DFT results

According to r2SCAN meta-GGA, LiMg6CrO8 in P4/mmm, tetragonal has a magnetization M of 0.2 Bohr magnetons per atom.
According to PET-OMat-S (machine-learned potential), ordered AlAs0.875P0.125 in Pmm2, orthorhombic (remark: without LO-TO splitting) has a top zone-centre optical mode of 411 cm^-1.